Simulation summary

Nitrogen at the selenium position in As2Se3 (C2/m, monoclinic) (on the 4i site with 3 As neighbours at a mean 2.59 Å) was studied in r²SCAN+rVV10, where its Bader charge of the N atom (defect charge -1) equals -1.38 e. A nitrogen interstitial in cubic SrTiO3 (Pm-3m, cubic) was studied in r2SCAN (remark: this charge state isn't settled), where its Bader charge of the N atom (defect charge +3) equals 0.42 e, its Bader charge of the N atom (defect charge +2) equals 0.13 e, its Bader charge of the N atom (defect charge 0) equals -0.47 e and its Bader charge of the N atom (defect charge -1) equals -0.82 e.